Computed values

We ran rev-vdW-DF2 on iPrOH adsorbed on bare TiN(111), ending in Ti (adsorbed as the whole molecule, 1.08 per square nanometre) (remark: at best metastable, as a reacted form is lower in r2SCAN+rVV10) and found that its d_min(O_ads-Ti_surf) is 2.30 Å.
When O2/chlorinated rutile-TiO2(110) (Cl_t 2.6 nm⁻², Cl_br 2.6 nm⁻²) (adsorbed as the whole molecule, 0.87 per square nanometre) is calculated with r²SCAN+rVV10, the d_min(O_ads-Ti_surf) is 2.76 Å and the largest change in O-O bond length on adsorption is -0.001 Å.
When Cr(CO)6 adsorbed on bare TiSi2(001), Strukturbericht type C54 (adsorbed as the whole molecule, 0.64 per square nanometre) is calculated with optB88-vdW (remark: the thin slab distorts; the surface is metastable, as it has a lower form), the d_min(O_ads-Ti_surf) is 1.89 Å.
When H2O(ads) on clean Ti(0001) (adsorbed as the whole molecule, 0.84 per square nanometre) is calculated with RPBE (remark: the slab's magnetism is unchecked; at best metastable, as a reacted form is lower in r2SCAN+rVV10), the d_min(O_ads-Ti_surf) is 2.22 Å.